First-principles data

compound & space group & functional & lowest optical phonon at the zone centre (negative if imaginary) [cm⁻¹] \\
\hline
orthorhombic Ru$_{4}$CoNi$_{3}$ & Imm2 & r²SCAN & 111.3 \\